1. ε-CoSi, uniaxial [111] strain of +3%, laterally clamped: HSE06 calculated bandgap 0.00 eV
2. monoclinic Mg$_2$SnGe$_2$O$_8$ (C2/m): OFR2 electron effective mass 0.31 m0
3. MnZnP2O7 (C2): SevenNet-l3i5 (machine-learned potential) K$_0$ 114 GPa
4. rhombohedral Ti$_4$SiN$_3$ (R$\bar{3}$m): vdW-DF3-opt2 N(E) within ~0.2 eV of E$_F$ 0.567 states/eV per atom
5. trigonal K$_4$SeS$_3$ (P3m1): PET-OMAD-S (machine-learned potential) K$_0$ 17 GPa
6. monoclinic Mg$_2$Zn$_3$Se$_3$S$_2$ (Cm): r2SCAN electron effective mass 0.19 m0
7. Ga3Al5As8 (R3m): PBEsol mean atomic volume 22.8 A^3/atom
8. tetragonal Ti$_2$Ir$_3$Al (P4/mmm): PET-OMat-S (machine-learned potential) G$_H$ 86.84 GPa, Young's modulus (Voigt–Reuss–Hill average) 230.2 GPa, single-crystal elastic constant C11 377.6 GPa, single-crystal elastic constant C12 116.2 GPa, single-crystal elastic constant C13 168.3 GPa, single-crystal elastic constant C33 317.8 GPa
9. cubic YTiAl$_4$ (F$\bar{4}$3m), keeping the YScAl$_4$ lattice: r2SCAN mean NN distance 2.877 Å, mean bond length between the Ti site and its 16 nearest neighbours 3.232 Å
10. cubic PtCoZnGa (F$\bar{4}$3m): vdW-DF2 (remark: not the ground state) total magnetic moment per atom 0.16 Bohr magnetons per atom
11. cubic NbRh$_7$ (Fm$\bar{3}$m): GFN1-xTB (tight binding) K$_0$ 209 GPa
12. cubic MgScIrPt (F$\bar{4}$3m): PET-MAD-S 1.6 (machine-learned potential) mean atomic volume 16.0 A^3/atom